LAK on r²SCAN geometries predicts that an In atom (bonded to 7 O at 2.06 to 2.44 Å) in amorphous indium gallium oxide with an atomic In:Ga ratio of 2:1 (pristine, quenched model 2) (remark: such values missed their lab check, which had only other elements; a learned potential made the glass) has an indium-115 quadrupolar coupling C_Q of -275 MHz.